In4S3Se3 (C2) by PET-MAD-S 1.6 (machine-learned potential) (remark: without LO-TO splitting) -> ω<sub>max</sub>(Γ) 305 cm-1
Sn<sub>2</sub>MgAs<sub>2</sub> (R-3m) by MACE-MPA-0 (machine-learned potential) (remark: without LO-TO splitting) -> ω<sub>max</sub>(Γ) 175 cm-1